[r2SCAN + one-dimensional multiphonon theory with HSE06 coupling] monoclinic hafnium oxide, Zr_Hf–H_i center, net spin 1 μB at charge 0 and 0 μB at charge -1, in a metastable form at charge 0 (remark: one charge is never the lowest (negative U); the host also self-traps holes; from an extrapolated curve; other routes probably dominate; near or past the s-wave limit, so it only shows fast capture; depends on where the coupling is taken; such values missed their lab check badly, and real capture can be far faster): direct NMP hole capture cross section, 300 K, charge state -1 = 5.7e-14 cm²